Computed values

| crystal | system | method | remark | solution energy (taking up bixbyite Gd2O3 and giving off monoclinic HfO2) [eV per Gd] |
|---|---|---|---|---|
| free-standing Hf₀.₅Zr₀.₅O₂ slab (parent phase: antipolar orthorhombic Pbca, orientation: (001), cation layers: 6) | orientation referred to a 10.0 × 5.2 × 5.1 Å cell, alternate Hf and Zr planes, clean slab, 2 Gd replacing Hf and 1 O vacancy per 53 Å² lateral cell, dopants in the second cation plane | one-shot HSE06 on r²SCAN+rVV10 orbitals and geometries | not checked against measurements; includes a lasting rearrangement of the host | -0.388 |